Calculated properties

at 2090 nm, r²SCAN carried to HSE06's gap by Miller's rule gives Zn2GeS4 (I-42m) (wavelength: 2090) a largest effective nonlinear optical coefficient d_eff under phase matching at 2090 nm of 13.89 pm/V, a NLO FOM d²/n³ (phase-matched, 2090 nm) of 16.81 pm²/V², a powder d_eff (λ = 2090 nm) of 11.77 pm/V and a largest nonlinear optical coefficient d at 2090 nm with all waves polarised in the same direction of 16.09 pm/V.